DFT results

We ran DFT (r2SCAN) on Al<sub>4</sub>P<sub>3</sub>As (space group Amm2) (+2.4% [010] uniaxial strain, lateral dimensions fixed) (remark: without LO-TO splitting) and found that its highest phonon wavenumber at q = 0 (without LO–TO splitting) is 421 1/cm.